Calculated properties

We ran LDA (VWN) on rhombohedral Ge3 Sn1 Te4 (R3m, No. 160) (remark: doubtful: it includes the strain energy of another functional's geometry) and found that its energy of mixing from GeTe and SnTe in the R3m structure is 21.79 meV/atom.
We ran PBEsol on monoclinic Mg2 Pb1 S2 Se2 Sn1 (Cm, No. 8) (-1% [001] uniaxial strain) (remark: without LO-TO splitting) and found that its highest zone-center phonon is 290 cm-1.
When rhombohedral C1 La1 S1 Sc1 (R3m, No. 160) is calculated with r2SCAN, the electron effective mass is 0.44 m_e.
When monoclinic F2 Lu1 O6 Sc1 Se2 (Pm, No. 6) is calculated with SevenNet-0 (machine-learned potential), the formation energy is -2.39 eV/atom.
When rhombohedral Cl6 Hg1 Pb1 (R-3, No. 148) is calculated with PBEsol, the shear modulus (Hill average) is 6.55 GPa, the Young's modulus (Hill average) is 17.61 GPa, the elastic constant C11 is 24.29 GPa, the elastic constant C12 is 11.63 GPa and the elastic constant C13 is 15.99 GPa.
We ran HSE12 on hexagonal Pd1 Rh1 (P-6m2, No. 187) (cell parameters taken from PtPd) (remark: doubtful: the cells may be in different spin or electronic states, so their differences needn't come from the stated change) and found that its density of states within about 0.2 eV of the Fermi level is 0.495 states/eV per atom.
We ran MS1 on orthorhombic Ag1 Cu3 Ni1 (Imm2, No. 44) (-1.5% (001) biaxial strain) and found that its density of states within about 0.2 eV of the Fermi level is 0.467 states/eV per atom.
We ran MS2 on cubic Cu1 Mg1 Pd1 Y1 (F-43m, No. 216) and found that its calculated band gap is 0.00 eV.
We ran HISS on Ca2SnO4 (Pbam) (+1.5% biaxial strain in the (001) plane) and found that its calculated band gap is 5.48 eV. Experiment gives unstrained Ca2SnO4 (Pbam) a band gap of 5.05 eV.
When HfZrTi2Ta4Ge4 (Amm2) is calculated with LAK, the density of states within about 0.4 eV of the Fermi level is 0.474 states/eV per atom.
When rhombohedral Ga2 Se6 Zn3 (R3, No. 146) (+2% uniaxial deformation along [0001], cell otherwise fixed) is calculated with SG4, the energy relative to the unstrained cell is 2.623 meV/atom and the uniaxial stress, positive in tension is 1.956 GPa.
When rhombohedral F6 Hg1 Pb1 (R-3, No. 148) (cell parameters taken from HgSnF6) is calculated with r2SCAN, the lowest optical phonon at the zone centre (negative if imaginary) is 61.78 cm⁻¹.
We ran r²SCAN+D3(BJ) on tetragonal Cd1 In2 O4 (P-42m, No. 111) and found that its calculated band gap is 1.14 eV.
When rhombohedral Ge1 La2 Mg1 O6 (R-3, No. 148) is calculated with r2SCAN, the lattice constant a is 5.521 Å, the lattice constant c is 13.33 Å, the density is 6.663 g/cm³ and the mean distance to the nearest neighbour is 2.019 Å.
We ran r2SCAN on cubic Hf3 Rh1 (Fm-3m, No. 225) (cell parameters taken from Nb3Rh) and found that its resistivity at 300 K is 24.4 μΩ cm.
When ScHfN (P-6m2) is calculated with r²SCAN-L, the density of states within about 0.2 eV of the Fermi level is 0.396 states/eV per atom.
When thortveitite-type Sc2Ge2O7 (C2/m, No. 12) ((100) biaxial strain, ε∥ = +1.5%, ε⊥ = 0) is calculated with PBEsol (remark: without LO-TO splitting), the highest zone-center phonon is 968 cm-1.
When K2TeBr4 (I4/mmm) is calculated with RS-DDH, the calculated smallest direct gap is 3.809 eV.
We ran PET-OMat-S (machine-learned potential) on trigonal In1 Lu1 O8 W2 (P-3m1, No. 164) and found that its shear modulus (Hill average) is 13.48 GPa, its Young's modulus (Hill average) is 35.14 GPa, its elastic constant C11 is 75.01 GPa, its elastic constant C12 is 36.45 GPa, its elastic constant C13 is 14.34 GPa and its elastic constant C33 is 29.21 GPa.
We ran HSE06 on orthorhombic Hf1 Pt2 (Fmmm, No. 69) and found that its density of states within about 0.4 eV of the Fermi level is 0.413 states/eV per atom.
We ran WC on tetragonal Pt1 Rh2 Ru1 (I-4m2, No. 119) and found that its density of states within about 0.2 eV of the Fermi level is 1.213 states/eV per atom and its mean Fermi velocity is 4.391 10⁵ m/s.
When tetragonal Al6 Cu2 Pt3 Rh1 (I4mm, No. 107) ((001) biaxial strain, ε∥ = +2%, ε⊥ = 0) is calculated with r2SCAN, the density of states within about 0.4 eV of the Fermi level is 0.333 states/eV per atom, the energy relative to the unstrained cell is 11.91 meV/atom and the mean in-plane stress, positive in tension is 6.732 GPa.
When rhombohedral Cu3 Rh2 (R-3m, No. 166) ((0001) biaxial strain, ε∥ = +1.5%, ε⊥ = 0) is calculated with HSE06, the calculated band gap is 0.00 eV.
When YSc2AlN4 (R-3m) (-1.6% biaxial strain in the (10-10) plane) is calculated with PET-OMat-S (machine-learned potential), the energy relative to the unstrained cell is 7.531 meV/atom and the mean in-plane stress, positive in tension is -6.689 GPa.